Calculated properties

Formula & Space group & Functional & Polycrystalline shear modulus in the Voigt-Reuss-Hill approximation [GPa] & Hill-averaged Young's modulus [GPa] & Elastic stiffness coefficient c$_{11}$ [GPa] & Elastic stiffness coefficient c$_{12}$ [GPa] & Elastic stiffness coefficient c$_{13}$ [GPa] & Elastic stiffness coefficient c$_{33}$ [GPa] \\
\hline
Sr$_{2}$NiCuP$_{2}$ & P-6m2 & PET-OMat-S (machine-learned potential) & 44.46 & 109.7 & 148.3 & 43.76 & 34.78 & 104.9 \\